| crystal | symmetry | system | functional | remark | result |
|---|---|---|---|---|---|
| Ge1 Sb2 Te4 | No. 166 | neutral tellurium vacancy (next to 3 Ge and 3 Te), 28-site supercell | DFT-r2SCAN | - | density of states within about 0.4 eV of the Fermi level 0.480 states/eV per atom |
| Hf1 O8 Zr3 | No. 111 | - | DFT-PBE | - | lattice constant a 5.108 Å; lattice constant c 5.268 Å |
| NaBaP | P-62m | - | DFT (LDA) | - | formation energy -0.91 eV/atom |
| Ag1 In1 S1 Te1 | No. 160 | - | SevenNet-l3i5 (machine-learned potential) | - | lowest optical phonon at the zone centre (negative if imaginary) 51.34 cm⁻¹ |
| Sb2 Se1 Te2 | No. 6 | 2D sheet, 1L | PBE+D3(BJ) | - | formation energy -0.09 eV/atom |
| InAl2P3 | Cm | Hf substituting for In (site 2 of 2), 1 in 6 | DFT-PBE | doubtful: it includes the strain energy of another functional's geometry | substitution energy 0.23 eV |
| Ge2 Ni1 Ti1 | No. 31 | - | DFT-PBEsol | - | volume 14.3 Å³/atom |
| Mo1 Se4 W1 | No. 59 | 2D sheet, number of layers: 5 | PBE+D3(BJ) | - | electron affinity 3.98 eV |